Calculated properties

SrCoS2O8 (C2/m), on the lattice of BaCoS2O8 / r2SCAN meta-GGA (remark: without LO-TO splitting) / top optical phonon: 1197 cm-1
As2S2Se (R-3m) / rVV10 (remark: without LO-TO splitting) / top optical phonon: 302 cm-1
Ga3NSbAs (Cc) / HSE06 hybrid DFT / density of states within about 0.4 eV of the Fermi level: 0.037 states/eV per atom / energy of mixing from Ga3NAs2 and Ga3NSb2 in the Imm2 structure: 18.14 meV/atom
BaPdAgGa (R3m) / DFT (PBEsol) / lowest optical phonon at the zone centre (negative if imaginary): 56.34 cm⁻¹ / resistivity from phonons at 300 K (in the basal plane): 17.48 μΩ cm / resistivity from phonons at 300 K (along c): 100.5 μΩ cm / electron-phonon coupling constant λ: 0.501 / electrons' mean free path at 300 K: 5.887 nm
YGaF6 (Fm-3m) / DFT-LDA (remark: doubtful) / hole mass (harmonic mean over directions): 3.737 m_e
CaTl2Cl4 (C2/m) / SevenNet-l3i5 (machine-learned potential) / bulk modulus: 13 GPa
Cu3TaSe3Te (R3m) / r2SCAN meta-GGA / energy of formation: -0.53 eV/atom
PtAl6Si2 (P-62m) / HISS / computed band gap: 0.00 eV